| Crystal | Space group | System | Theory | Remark | Result |
|---|---|---|---|---|---|
| SnIn2O5 | C2/c | (1 0 -1) facet | r2SCAN meta-GGA | may be polar | surface energy γ 1.69 J m⁻² |
| BeMgGeO4 | Pnma | (1 1 2) facet | r2SCAN meta-GGA | - | surface energy γ 1.57 J m⁻² |
| Ni4Co2O7 | P-3m1 | - | r2SCAN+U | - | largest atomic magnetic moment 2.54 Bohr magnetons; net magnetization 0.00 T; energy gain of the FM state over the most stable alternative spin configuration -84.8 meV per magnetic atom |
| Al10Mg3Gd12Si6O48 | P1 | - | r2SCAN meta-GGA | the magnetic order is undecided | largest atomic magnetic moment 6.88 Bohr magnetons; net magnetization 0.00 T; energy gain of the FM state over the most stable alternative spin configuration -1 meV per magnetic atom |
| Cr2MnN3 | P6322 | - | r2SCAN meta-GGA | - | shear modulus 151 GPa; modulus of elasticity 376 GPa |
| Ti2Ru5OsAl4 | P-3m1 | - | SCAN | - | net spin moment 0.00 μ_B/atom |
| Zr2HfCl6 | Cm | (1 3 -2) facet | r2SCAN+rVV10 | - | surface energy γ 0.70 J m⁻² |
| MgPbTeO6 | P321 | - | r2SCAN meta-GGA | - | mass per unit volume 6.89 g/cm^3; ΔE vs. competing phases 25 meV atom⁻¹; E_coh 4.17 eV per atom |